HSE06 run on AgH2F3 (Immm) finished: theoretical least direct gap = 4.40 eV
HSE06 run on HfZrSe3S3 (Pm) finished: theoretical least direct gap = 1.36 eV
HSE06+D3 run on orthorhombic SnSi4 (Pnma) finished: theoretical least direct gap = 0.85 eV, density = 3.50 g/cm³, energy above competing phases = 82 meV/atom
HSE06+D3 run on orthorhombic LiCaSb (Pnma) finished: theoretical least direct gap = 0.97 eV, density = 4.14 g/cm³
HSE06 run on monoclinic B4P4N4Se3 (C2/m) finished: theoretical least direct gap = 2.98 eV
r2SCAN run on tetragonal RbGa3 (I-4m2) finished: theoretical least direct gap = 0.61 eV
HSE06 run on trigonal BaGaSiH (P3m1) finished: theoretical least direct gap = 1.52 eV, density = 4.74 g/cm³, energy above competing phases = -17 meV/atom
HSE06 run on monoclinic KPb2Cl5 (potassium lead chloride) (P21/c) finished: theoretical least direct gap = 4.73 eV; vs experimental value: band gap = 4.79 eV (monoclinic)
HSE06 run on rhombohedral ZnBe4Se5 (R3m) finished: theoretical least direct gap = 3.95 eV
HSE06 run on triclinic YBr3(ClO2)2 (P-1) finished: theoretical least direct gap = 2.58 eV
HSE06 run on O3-NaScO2 finished: theoretical least direct gap = 6.57 eV, density = 3.55 g/cm³, energy above competing phases = -186 meV/atom
HSE06 run on tetragonal YScAu2Sn2 (P-4m2) finished: theoretical least direct gap = 0.29 eV